Simulation summary

bare C54-phase TiSi2(001), inhibitor layer of 3-hexyne (bound by hexyne → C6H9* + H*), lateral cell area 1.57 nm², 0.6 molecules per square nanometre by r2SCAN+rVV10 (remark: the slab has a lower form) => mean d(C-Ti) of the bonds to the surface 2.38 Å, mean d(C-Si) of the bonds to the surface 1.88 Å, average Bader charge on each molecule's largest adsorbed fragment -2.04 e, change in the cell's dipole moment from the uninhibited surface (positive if its positive end points outward) 0.22 e Å
clean TiN(100), inhibitor layer of 1,3-dimethylimidazol-2-ylidene (bound by IMe → C5H7N2* + ½ H2), lateral cell area 1.78 nm², 0.6 molecules per square nanometre by r2SCAN+rVV10 => mean d(C-Ti) of the bonds to the surface 2.23 Å, average Bader charge on each molecule's largest adsorbed fragment -0.56 e, change in the cell's dipole moment from the uninhibited surface (positive if its positive end points outward) 0.34 e Å